Computed values

Within r2SCAN+rVV10, Cl substituting for Se in triclinic Ge4Se3S [P-1, triclinic] (ordered-alloy cell, site 2i, Ge coordination number 3, mean interatomic distance to these Ge atoms 2.56 Å) is found to have a Cl–Ge nearest-neighbour bond length for charge +1 of 2.51 Å, a magnitude of the Cl displacement from its lattice site for defect charge +1 of 0.18 Å, a Cl–Ge nearest-neighbour bond length for charge -1 of 2.40 Å and a magnitude of the Cl displacement from its lattice site for defect charge -1 of 0.23 Å. A Cl interstitial defect in rhombohedral germanium telluride was studied in r2SCAN+rVV10 (remark: the guest may have taken a host atom's site), where its Cl–Ge nearest-neighbour bond length for charge -1 equals 2.33 Å.